{"compound": "intermetallic Au4Be3", "space_group": "I4/mmm, #139", "method": "r2SCAN", "V/N [Å3/atom]": 13.5}
{"compound": "Zr5N4", "space_group": "I4/m", "method": "r2SCAN", "RMS Fermi velocity v_F,rms [10⁵ m/s]": 3.89, "plasma frequency along the a axis [eV]": 4.25, "ω_p (E ∥ b) [eV]": 4.25, "c-axis plasma frequency [eV]": 3.39}